DFT results

formula	space group	functional	result	experiment
BaCoInO₄	P2₁	r²SCAN+U	density 6.71 g/cm³; energy above competing phases 52 meV/atom	-
Fe4CoPt3	P4/mmm	r2SCAN meta-GGA	density 13.47 g/cm³; energy above competing phases 58 meV/atom; cohesive energy 5.31 eV/atom; states at Fermi level 0.85 per eV per atom	-
TaPtTe₃	C2/m	r²SCAN+rVV10	density 9.25 g/cm³; energy above competing phases 45 meV/atom; cohesive energy 4.82 eV/atom; states at Fermi level 0.17 per eV per atom	-
Rb₃SbTe₄	Pnma	r²SCAN+rVV10	density 4.27 g/cm³; energy above competing phases 26 meV/atom; cohesive energy 2.72 eV/atom	-
SrCa3Ti3VN8	Pmm2	r2SCAN meta-GGA	density 3.95 g/cm³; energy above competing phases 48 meV/atom; cohesive energy 5.61 eV/atom; states at Fermi level 0.08 per eV per atom	-
Cu₂GaGe	Pmmn	r2SCAN meta-GGA	density 7.42 g/cm³; energy above competing phases 132 meV/atom; cohesive energy 3.58 eV/atom; states at Fermi level 0.27 per eV per atom	-
MnIn	P4/mmm	r2SCAN meta-GGA	density 7.71 g/cm³; cohesive energy 2.84 eV/atom; states at Fermi level 0.623 per eV per atom	-
BaSO4	P4/nmm	r²SCAN+rVV10	density 4.58 g/cm³; energy above competing phases 133 meV/atom; cohesive energy 5.16 eV/atom	BaSO4 (Pnma): cohesive energy = 2929 kJ/mol (298 K, standard enthalpy of atomisation); BaSO4 (barite, Pnma): density = 4.499 g/cm³ (288 K)